First-principles data

[r2SCAN] interstitial H in amorphous In-Sn-Zn-O with an In:Sn:Zn atomic ratio of 4:1:1, structure 5, 150 atoms per cell, EF = EC, μ = ½E(H2) (remark: a learned potential made the glass; not checked against measurements): formation energy at the most stable site (charge +1) = -1.81 eV, formation energy at the most stable site (charge -1, counting only the hydride at -1) = 1.10 eV
[HSE06 (relaxed in HSE06)] hydrogen interstitial (H_i) in amorphous In-Zn oxide with In:Zn = 1:1, structure 5, 162 atoms per cell, EF = EC, μ = ½E(H2) (remark: a learned potential made the glass; not checked against measurements; includes a lasting rearrangement of the glass): formation energy at the most stable site (charge -1, as a hydroxyl beside two trapped electrons) = 0.27 eV